{"formula": "reaction Ir(MeCp)(chd)* → Ir(MeCp)* + chd* on Ir(211)", "case": "chd: 1,3-cyclohexadiene", "xc": "harmonic transition-state theory on r²SCAN+rVV10//rev-vdW-DF2", "remark": "the same calculation in rev-vdW-DF2 missed its lab check on barriers; an adsorbate's ring lies on the surface, and has nearly left its metal; DFT didn't follow the whole path; an earlier saddle may be higher", "base-10 logarithm of the forward reaction rate constant in s⁻¹ at 200 °C": 7.6, "base-10 logarithm of the forward reaction rate constant in s⁻¹ at 300 °C": 8.6, "base-10 logarithm of the forward reaction rate constant in s⁻¹ at 400 °C": 9.2}